Calculated properties

glassy Ge24Sb12Se64 by hybrid DFT (HSE06) (remark: a learned potential made the glass) → theoretical bandgap without tail states 2.18 eV
glassy Ge18As13Se69 by hybrid DFT (HSE06) (remark: a learned potential made the glass) → theoretical bandgap without tail states 2.35 eV
amorphous Ge40Ga5Te34.1Se20.9 by r2SCAN+D3 (remark: a learned potential made the glass) → theoretical bandgap without tail states 1.10 eV
amorphous Ge31Se58S11 by hybrid DFT (HSE06) (remark: a learned potential made the glass) → theoretical bandgap without tail states 2.34 eV
glassy As41Ge18Se41 by r2SCAN+D3 (remark: a learned potential made the glass) → theoretical bandgap without tail states 1.54 eV
glassy Ge24Si13S63 by hybrid DFT (HSE06) (remark: a learned potential made the glass) → theoretical bandgap without tail states 3.10 eV
amorphous As20Ge19Se40.9S20.1 by hybrid DFT (HSE06) (remark: a learned potential made the glass) → theoretical bandgap without tail states 2.38 eV
glassy Ge39Se52.5S8.5 by hybrid DFT (HSE06) (remark: a learned potential made the glass) → theoretical bandgap without tail states 2.09 eV
glassy Ge18S82 by hybrid DFT (HSE06) (remark: a learned potential made the glass) → theoretical bandgap without tail states 3.22 eV
glassy Ge31As27Te28.1Se13.9 by r2SCAN+D3 (remark: a learned potential made the glass) → theoretical bandgap without tail states 1.14 eV
amorphous As19Te48.6Se32.4 by hybrid DFT (HSE06) (remark: a learned potential made the glass) → theoretical bandgap without tail states 1.49 eV
glassy Ge23S77 by hybrid DFT (HSE06) (remark: a learned potential made the glass) → theoretical bandgap without tail states 3.11 eV
glassy Ga11Ge8Te81 by hybrid DFT (HSE06) (remark: a learned potential made the glass) → theoretical bandgap without tail states 1.20 eV
glassy As27Ge8Te65 by hybrid DFT (HSE06) (remark: a learned potential made the glass) → theoretical bandgap without tail states 1.33 eV
amorphous Sb25Ge12.5Se34.4S28.1 by hybrid DFT (HSE06) (remark: a learned potential made the glass) → theoretical bandgap without tail states 2.44 eV
glassy Sb25Te75 by hybrid DFT (HSE06) (remark: a learned potential made the glass) → theoretical bandgap without tail states 1.09 eV
glassy Sb20Si17As11Se52 by r2SCAN+D3 (remark: a learned potential made the glass) → theoretical bandgap without tail states 1.78 eV
glassy As31Te56.6Se12.4 by hybrid DFT (HSE06) (remark: a learned potential made the glass) → theoretical bandgap without tail states 1.40 eV
glassy Ge39Si10S31.6Se19.4 by r2SCAN+D3 (remark: a learned potential made the glass) → theoretical bandgap without tail states 1.60 eV
glassy As22Ge12Te66 by hybrid DFT (HSE06) (remark: a learned potential made the glass) → theoretical bandgap without tail states 1.32 eV
glassy Sb23Ge18As13Te37.7Se8.3 by hybrid DFT (HSE06) (remark: a learned potential made the glass) → theoretical bandgap without tail states 1.36 eV
glassy Ge26Si7Sb5S49.6Se12.4 by r2SCAN+D3 (remark: a learned potential made the glass) → theoretical bandgap without tail states 2.20 eV
amorphous As27Ge7Te54.1Se11.9 by hybrid DFT (HSE06) (remark: a learned potential made the glass) → theoretical bandgap without tail states 1.43 eV
glassy As27Ge18Ga10Te45 by hybrid DFT (HSE06) (remark: a learned potential made the glass) → theoretical bandgap without tail states 1.43 eV
glassy Ge18As13Te56.6Se12.4 by hybrid DFT (HSE06) (remark: a learned potential made the glass) → theoretical bandgap without tail states 1.39 eV
glassy Ge18Si16As13Te43.5Se9.5 by hybrid DFT (HSE06) (remark: a learned potential made the glass) → theoretical bandgap without tail states 1.55 eV